Relaxed structures from a DFT study of these cases:
- the sublimation Zr2(C6H15NSi)2(NMe2)4(s) → Zr2(C6H15NSi)2(NMe2)4(g) (C6H15NSi has SMILES CC[Si]([N-2])(CC)CC); molecular crystal, hypothetical packing copied from the Ti analogue
- the sublimation 1/2 Zr2(C6H15NSi)2(NMe2)4(s) → ZrC10H27N3Si(g) (C6H15NSi has SMILES CC[Si]([N-2])(CC)CC); molecular crystal, hypothetical packing copied from the Ti analogue
- gaseous Zr2(C6H15NSi)2(NMe2)4 in the saturated vapor over solid Zr2(C6H15NSi)2(NMe2)4 (C6H15NSi has SMILES CC[Si]([N-2])(CC)CC); molecular crystal, hypothetical packing copied from the Ti analogue
- gaseous ZrC10H27N3Si in the saturated vapor over solid Zr2(C6H15NSi)2(NMe2)4 (C6H15NSi has SMILES CC[Si]([N-2])(CC)CC); molecular crystal, hypothetical packing copied from the Ti analogue
- gaseous Zr2(C6H15NSi)2(NMe2)4 (C6H15NSi has SMILES CC[Si]([N-2])(CC)CC); hypothetical packing copied from the Ti analogue
- gaseous ZrC10H27N3Si, the monomer of Zr2(C6H15NSi)2(NMe2)4 (C6H15NSi has SMILES CC[Si]([N-2])(CC)CC); hypothetical packing copied from the Ti analogue

They can include metastable forms, forms that only their symmetry keeps from distorting, and reference structures, such as a clean host or a free molecule. Many lattices were held, and may come from another functional.

The crystal (ZrC10H27N3Si), relaxed in rev-vdW-DF2 with the lattice free:
{"group": "P2_1/c", "cell": {"a": 10.634, "b": 12.839, "c": 14.816, "beta": 128.92}, "sites": [["C", "4e", 0.0613, 0.7122, 0.6226], ["C", "4e", 0.0661, 0.1966, 0.1314], ["C", "4e", 0.0672, 0.593, 0.6328], ["C", "4e", 0.2445, 0.2032, 0.184], ["C", "4e", 0.2531, 0.0983, 0.4288], ["C", "4e", 0.2846, 0.0426, 0.851], ["C", "4e", 0.2916, 0.7366, 0.5656], ["C", "4e", 0.3341, 0.7159, 0.9928], ["C", "4e", 0.4515, 0.5555, 0.3218], ["C", "4e", 0.4856, 0.1112, 0.6311], ["H", "4e", 0.0285, 0.1141, 0.1181], ["H", "4e", 0.04, 0.0574, 0.9474], ["H", "4e", 0.0501, 0.2278, 0.1932], ["H", "4e", 0.0525, 0.2416, 0.899], ["H", "4e", 0.0706, 0.5665, 0.7052], ["H", "4e", 0.1246, 0.0755, 0.3671], ["H", "4e", 0.1593, 0.7479, 0.7073], ["H", "4e", 0.1745, 0.5599, 0.6474], ["H", "4e", 0.175, 0.0911, 0.8067], ["H", "4e", 0.2498, 0.7419, 0.9016], ["H", "4e", 0.2619, 0.1812, 0.4118], ["H", "4e", 0.2628, 0.1793, 0.1215], ["H", "4e", 0.2696, 0.5247, 0.3908], ["H", "4e", 0.2931, 0.2167, 0.7127], ["H", "4e", 0.3037, 0.6506, 0.5681], ["H", "4e", 0.32, 0.052, 0.4077], ["H", "4e", 0.3225, 0.1537, 0.2619], ["H", "4e", 0.3282, 0.63, 0.9924], ["H", "4e", 0.38, 0.7378, 0.157], ["H", "4e", 0.3882, 0.0892, 0.9231], ["H", "4e", 0.4346, 0.0142, 0.1092], ["H", "4e", 0.437, 0.5669, 0.8817], ["H", "4e", 0.4464, 0.6279, 0.3606], ["H", "4e", 0.4572, 0.7375, 0.0265], ["H", "4e", 0.4635, 0.5801, 0.2557], ["H", "4e", 0.4687, 0.5972, 0.7795], ["H", "4e", 0.4957, 0.6952, 0.8754], ["N", "4e", 0.0403, 0.6009, 0.9954], ["N", "4e", 0.3096, 0.0094, 0.77], ["N", "4e", 0.3167, 0.082, 0.5476], ["Si", "4e", 0.0801, 0.7339, 0.0124], ["Zr", "4e", 0.1801, 0.0281, 0.5937]]}

A free molecule (20 C, 54 H, 6 N, 2 Si and 2 Zr atoms), relaxed in rev-vdW-DF2:
84
pbc="F F F"
H -3.06 0.144 3.18
H -2.12 -0.91 2.086
H -3.893 -0.796 1.907
H -4.862 1.315 0.968
H -3.756 2.633 0.503
H -4.039 2.273 2.232
H -1.075 3.638 -2.989
H -0.126 2.133 -2.83
H 0.579 3.695 -2.316
H -0.337 4.772 -0.215
H -1.611 3.911 0.686
H -2 4.689 -0.872
H 3.06 -0.144 -3.18
H 2.12 0.91 -2.086
H 3.893 0.796 -1.907
H 4.862 -1.315 -0.968
H 3.756 -2.633 -0.503
H 4.039 -2.273 -2.232
H 1.075 -3.638 2.989
H 0.126 -2.133 2.83
H -0.579 -3.695 2.316
H 0.337 -4.772 0.215
H 1.611 -3.911 -0.686
H 2 -4.689 0.872
H -4.41 -3.111 -2.277
H -4.426 -4.121 -0.819
H -3.193 -4.384 -2.067
H 0.104 -1.588 -4.547
H 1.013 -3.106 -4.405
H 1.229 -1.821 -3.195
H -4.139 0.139 -1.745
H -4.119 1.042 -3.276
H -2.815 1.274 -2.116
H 4.41 3.111 2.277
H 4.426 4.121 0.819
H 3.193 4.384 2.067
H -0.104 1.588 4.547
H -1.013 3.106 4.405
H -1.229 1.821 3.195
H 4.139 -0.139 1.745
H 4.119 -1.042 3.276
H 2.815 -1.274 2.116
H -2.21 -3.117 -0.082
H -3.43 -1.862 -0.272
H -0.249 -3.678 -2.277
H -1.359 -3.474 -3.625
H -2.011 -0.217 -3.979
H -3.371 -1.313 -3.739
H 2.21 3.117 0.082
H 3.43 1.862 0.272
H 0.249 3.678 2.277
H 1.359 3.474 3.625
H 2.011 0.217 3.979
H 3.371 1.313 3.739
N -2.791 0.885 1.201
N -0.891 2.873 -1.013
N 2.791 -0.885 -1.201
N 0.891 -2.873 1.013
N -0.63 -0.606 -1.06
N 0.63 0.606 1.06
C -2.974 -0.214 2.132
C -3.905 1.815 1.229
C -0.355 3.094 -2.342
C -1.221 4.111 -0.33
C 2.974 0.214 -2.132
C 3.905 -1.815 -1.229
C 0.355 -3.094 2.342
C 1.221 -4.111 0.33
C -3.764 -3.607 -1.534
C 0.484 -2.331 -3.827
C -3.483 0.506 -2.552
C 3.764 3.607 1.534
C -0.484 2.331 3.827
C 3.483 -0.506 2.552
C -2.834 -2.602 -0.837
C -0.652 -2.922 -2.978
C -2.684 -0.629 -3.206
C 2.834 2.602 0.837
C 0.652 2.922 2.978
C 2.684 0.629 3.206
Si -1.66 -1.658 -1.987
Si 1.66 1.658 1.987
Zr -1.104 1.086 0.008
Zr 1.104 -1.086 -0.008

A free molecule (20 C, 54 H, 6 N, 2 Si and 2 Zr atoms), relaxed in rev-vdW-DF2:
84
pbc="F F F"
H -4.212 2.878 -0.362
H -2.706 3.637 -0.937
H -3.264 3.916 0.74
H -3.115 2.012 2.376
H -2.429 0.461 1.815
H -4.052 0.967 1.266
H 0.214 2.749 -4.058
H 0.673 1.143 -3.422
H 1.806 2.52 -3.281
H 1.264 4.339 -1.613
H -0.221 4.175 -0.639
H -0.341 4.577 -2.372
H 3.115 -2.012 -2.376
H 2.429 -0.461 -1.815
H 4.052 -0.967 -1.266
H 4.212 -2.878 0.362
H 2.706 -3.637 0.937
H 3.264 -3.916 -0.74
H -0.214 -2.749 4.058
H -0.673 -1.143 3.422
H -1.806 -2.52 3.281
H -1.264 -4.339 1.613
H 0.221 -4.175 0.639
H 0.341 -4.577 2.372
H -3.406 -3.386 0.249
H -4.54 -2.207 0.937
H -2.785 -1.938 1.06
H 0.775 -3.074 -2.232
H -0.015 -3.023 -3.819
H 0.215 -4.579 -2.995
H -3.706 0.756 -2.942
H -2.876 1.158 -4.461
H -2.043 1.384 -2.923
H 3.706 -0.756 2.942
H 2.876 -1.158 4.461
H 2.043 -1.384 2.923
H 3.406 3.386 -0.249
H 4.54 2.207 -0.937
H 2.785 1.938 -1.06
H -0.215 4.579 2.995
H -0.775 3.074 2.232
H 0.015 3.023 3.819
H -3.881 -0.499 -0.773
H -4.363 -1.977 -1.611
H -1.402 -3.88 -1.178
H -2.191 -3.831 -2.748
H -1.242 -0.738 -4.096
H -2.896 -1.354 -4.121
H 1.242 0.738 4.096
H 2.896 1.354 4.121
H 3.881 0.499 0.773
H 4.363 1.977 1.611
H 1.402 3.88 1.178
H 2.191 3.831 2.748
N -2.418 1.996 0.363
N 0.152 2.547 -1.942
N 2.418 -1.996 -0.363
N -0.152 -2.547 1.942
N -0.725 -0.682 -0.952
N 0.725 0.682 0.952
C -3.179 3.155 -0.066
C -3.03 1.331 1.501
C 0.736 2.226 -3.229
C 0.219 3.965 -1.634
C 3.03 -1.331 -1.501
C 3.179 -3.155 0.066
C -0.736 -2.226 3.229
C -0.219 -3.965 1.634
C -3.584 -2.309 0.397
C -0.035 -3.517 -2.835
C -2.736 0.711 -3.463
C 2.736 -0.711 3.463
C 3.584 2.309 -0.397
C 0.035 3.517 2.835
C -3.592 -1.553 -0.94
C -1.399 -3.347 -2.147
C -2.197 -0.724 -3.539
C 2.197 0.724 3.539
C 3.592 1.553 0.94
C 1.399 3.347 2.147
Si -1.934 -1.552 -1.855
Si 1.934 1.552 1.855
Zr -0.651 1.318 -0.484
Zr 0.651 -1.318 0.484

A free molecule (10 C, 27 H, 3 N, 1 Si and 1 Zr atoms), relaxed in rev-vdW-DF2:
42
pbc="F F F"
H 2.631 -0.303 3.465
H 1.111 -0.541 2.546
H 1.61 1.102 3.051
H 3.523 2.175 1.911
H 4.388 1.282 0.632
H 4.549 0.774 2.331
H 0.585 2.552 -2.406
H 0.032 0.853 -2.514
H 1.127 1.525 -3.761
H 3.477 1.989 -3.153
H 4.048 1.617 -1.51
H 2.953 3 -1.776
H -3.71 -1.073 2.105
H -3.331 -2.487 3.107
H -3.714 -2.694 1.387
H -2.317 -0.784 -2.915
H -2.351 -2.474 -3.456
H -0.822 -1.739 -2.919
H -1.597 1.29 1.975
H -1.959 2.607 0.84
H -0.427 1.711 0.709
H -1.198 -2.87 1.788
H -1.2 -1.264 2.508
H -1.807 -3.265 -1.124
H -3.264 -2.269 -1.087
H -2.091 0.962 -1.068
H -3.234 0.498 0.192
N 0.327 -0.995 -0.239
N 2.694 0.271 1.419
N 2.029 1.077 -1.889
Zr 2.067 -0.4 -0.439
C 1.975 0.123 2.677
C 3.833 1.162 1.578
C 0.888 1.519 -2.678
C 3.171 1.957 -2.087
C -3.19 -2.045 2.107
C -1.905 -1.787 -2.718
C -1.504 1.607 0.923
C -1.705 -1.889 1.749
C -2.175 -2.232 -1.274
C -2.154 0.592 -0.028
Si -1.364 -1.133 0.042

A free molecule (10 C, 27 H, 3 N, 1 Si and 1 Zr atoms), relaxed in rev-vdW-DF2:
42
pbc="F F F"
H 2.497 -0.254 -0.998
H 2.607 -1.999 -1.379
H 3.991 -1.167 -0.617
H 2.546 -3.636 0.485
H 2.439 -3.036 2.161
H 3.941 -2.809 1.232
H -2.52 -2.245 1.105
H -2.289 -0.485 1.337
H -2.833 -1.51 2.701
H 0.449 -3.151 3.104
H -0.892 -3.81 2.129
H -1.218 -3.08 3.726
H 1.603 3.901 -0.976
H 2.758 3.253 -2.158
H 2.469 2.395 -0.625
H -3.302 2.126 0.396
H -3.054 3.728 1.117
H -2.083 2.342 1.666
H -0.169 -0.856 -2.744
H -1.766 -1.62 -2.603
H -0.718 -1.464 -1.172
H 1.264 1.264 -2.571
H 0.363 2.749 -2.871
H -0.747 3.857 0.11
H -1.931 3.586 -1.17
H -2.576 0.276 -1.152
H -2.004 0.912 -2.695
N 0.204 0.781 0.494
N 2.342 -1.52 0.677
N -0.777 -1.678 2.188
Zr 0.842 -0.494 1.671
C 2.883 -1.217 -0.64
C 2.834 -2.802 1.157
C -2.169 -1.466 1.814
C -0.601 -2.982 2.809
C 1.981 2.97 -1.429
C -2.534 2.817 0.779
C -1.052 -0.954 -2.091
C 0.848 2.158 -2.071
C -1.466 3.116 -0.282
C -1.667 0.414 -1.766
Si -0.492 1.593 -0.853
